Computed values

a-Hf37.4O38.2N24.4
functional: r2SCAN+rVV10
remark: a learned potential made the glass
mass density: 10.0 g cm⁻³

amorphous silicon-arsenic-tellurium (27 at.% Si, 20 at.% As and 53 at.% Te)
functional: r2SCAN+rVV10
remark: a learned potential made the glass
mass density: 4.53 g cm⁻³

amorphous Mg-doped SiO2 (22 cation % Mg)
functional: a learned potential
mass density: 2.306 g cm⁻³
number of atoms per unit volume: 69.264 atoms/nm³
average cation coordination: 4.106

amorphous germanium-antimony-selenium (34 at.% Ge, 11 at.% Sb and 55 at.% Se)
functional: a learned potential
mass density: 4.708 g cm⁻³
number of atoms per unit volume: 34.778 atoms/nm³
mean coordination number (MCN): 2.864

amorphous ZrBaOxNy (Zr:Ba = 53:47, O:N = 70:30)
functional: r2SCAN+rVV10
remark: a learned potential made the glass
mass density: 5.34 g cm⁻³

amorphous Al72Sr16Si12 oxide
functional: a learned potential
mass density: 3.109 g cm⁻³
number of atoms per unit volume: 76.730 atoms/nm³
average cation coordination: 4.706

amorphous arsenic-tellurium-sulfur (19 at.% As, 8 at.% Te and 73 at.% S)
functional: r2SCAN+rVV10
remark: a learned potential made the glass
mass density: 2.90 g cm⁻³

amorphous Si90Al10 oxide
functional: r2SCAN+rVV10
remark: a learned potential made the glass
mass density: 2.28 g cm⁻³

amorphous Si15Se85
functional: r2SCAN+rVV10
remark: a learned potential made the glass
mass density: 3.789 g cm⁻³
modulus of elasticity: 11.345 GPa
average CN: 2.300
average bond length: 2.324 Å
formation energy per atom: -0.135 eV per atom

a-Si21.8La18.6O35.8N23.8
functional: a learned potential
mass density: 4.748 g cm⁻³
number of atoms per unit volume: 69.758 atoms/nm³
average cation coordination: 5.449

amorphous germanium-phosphorus-tellurium-selenium (20 at.% Ge, 10 at.% P, 18 at.% Te and 52 at.% Se)
functional: r2SCAN+rVV10
remark: a learned potential made the glass
mass density: 4.36 g cm⁻³

amorphous silicon-tellurium (18 at.% Si and 82 at.% Te)
functional: r2SCAN+rVV10
remark: a learned potential made the glass
mass density: 5.05 g cm⁻³

a-Si-Ti-B-O (cation ratio Si:Ti:B = 63:25:12)
functional: r2SCAN+rVV10
remark: a learned potential made the glass
mass density: 2.407 g cm⁻³
modulus of elasticity: 51.798 GPa
average cation CN: 4.010
average bond length: 1.659 Å
formation energy per atom: -2.978 eV per atom

a-Si-Sr-Mg-O (cation ratio Si:Sr:Mg = 52:40:8)
functional: r2SCAN+rVV10
remark: a learned potential made the glass
mass density: 3.410 g cm⁻³
modulus of elasticity: 64.894 GPa
average cation CN: 5.225
average bond length: 2.166 Å
formation energy per atom: -3.166 eV per atom

amorphous As40Ge20Te40
functional: r2SCAN+rVV10
remark: a learned potential made the glass
mass density: 5.18 g cm⁻³

amorphous germanium-tellurium (39 at.% Ge and 61 at.% Te)
functional: r2SCAN+rVV10
remark: a learned potential made the glass
mass density: 5.52 g cm⁻³

amorphous silicon-tellurium-selenium (36 at.% Si, 9 at.% Te and 55 at.% Se)
functional: r2SCAN+rVV10
remark: a learned potential made the glass
mass density: 3.396 g cm⁻³
modulus of elasticity: 15.213 GPa
average CN: 2.723
average bond length: 2.328 Å
formation energy per atom: -0.319 eV per atom

amorphous Si-doped Al2O3 (9 cation % Si)
functional: r2SCAN+rVV10
remark: a learned potential made the glass
mass density: 3.168 g cm⁻³
modulus of elasticity: 160.345 GPa
average cation CN: 4.553
average bond length: 1.798 Å
formation energy per atom: -3.200 eV per atom

amorphous arsenic-tellurium-selenium-sulfur (15 at.% As, 33 at.% Te, 26 at.% Se and 26 at.% S)
functional: r2SCAN+rVV10
remark: a learned potential made the glass
mass density: 4.47 g cm⁻³

a-Al24.8Zr13.7Si2.9O35.2N23.4
functional: r2SCAN+rVV10
remark: a learned potential made the glass
mass density: 4.053 g cm⁻³
modulus of elasticity: 157.807 GPa
average cation CN: 4.870
average bond length: 1.972 Å
formation energy per atom: -2.503 eV per atom

amorphous Ba-doped Ta2O5 (16 cation % Ba)
functional: r2SCAN+rVV10
remark: a learned potential made the glass
mass density: 7.114 g cm⁻³
modulus of elasticity: 75.902 GPa
average cation CN: 6.005
average bond length: 2.148 Å
formation energy per atom: -3.103 eV per atom

amorphous gallium-arsenic-antimony-selenium (14 at.% Ga, 24 at.% As, 14 at.% Sb and 48 at.% Se)
functional: r2SCAN+rVV10
remark: a learned potential made the glass
mass density: 4.88 g cm⁻³

molybdenum-titanium-yttrium metallic glass (72 at.% Mo, 16 at.% Ti and 12 at.% Y)
functional: r²SCAN
remark: a learned potential made the glass; some cells are partly ordered
mass density: 8.12 g cm⁻³

amorphous Hf54Ti24Zr22 oxide
functional: r2SCAN+rVV10
remark: a learned potential made the glass
mass density: 7.438 g cm⁻³
modulus of elasticity: 148.836 GPa
average cation CN: 6.420
average bond length: 2.086 Å
formation energy per atom: -3.615 eV per atom

amorphous Ge39Se40Te21
functional: r2SCAN+rVV10
remark: a learned potential made the glass
mass density: 4.763 g cm⁻³
modulus of elasticity: 20.743 GPa
average CN: 2.767
average bond length: 2.483 Å
formation energy per atom: -0.100 eV per atom

amorphous germanium-selenium-sulfur (13 at.% Ge, 56 at.% Se and 31 at.% S)
functional: r2SCAN+rVV10
remark: a learned potential made the glass
mass density: 3.56 g cm⁻³

a-Ga3InTe6
functional: r2SCAN+rVV10
remark: a learned potential made the glass
mass density: 5.44 g cm⁻³

iron-chromium-molybdenum-boron metallic glass (58 at.% Fe, 7 at.% Cr, 7 at.% Mo and 28 at.% B)
functional: r²SCAN
remark: a learned potential made the glass
mass density: 7.368 g cm⁻³
average CN: 11.975
average bond length: 2.449 Å
formation energy per atom: 0.030 eV per atom

a-Al-Ba-B-O (cation ratio Al:Ba:B = 55:35:10)
functional: r2SCAN+rVV10
remark: a learned potential made the glass
mass density: 3.97 g cm⁻³

amorphous germanium-antimony-sulfur (8 at.% Ge, 24 at.% Sb and 68 at.% S)
functional: r2SCAN+rVV10
remark: a learned potential made the glass
mass density: 3.47 g cm⁻³

amorphous germanium-antimony-tellurium-sulfur (9 at.% Ge, 13 at.% Sb, 22.6 at.% Te and 55.4 at.% S)
functional: a learned potential
mass density: 3.881 g cm⁻³
number of atoms per unit volume: 33.875 atoms/nm³

a-Mg-Al-Si-O (cation ratio Mg:Al:Si = 39:35:26)
functional: r2SCAN+rVV10
remark: a learned potential made the glass
mass density: 2.91 g cm⁻³